r2SCAN meta-GGA run on HfWTi2Si4 (space group Pm) finished: mean distance from the W site to its 7 nearest neighbours = 2.647 Å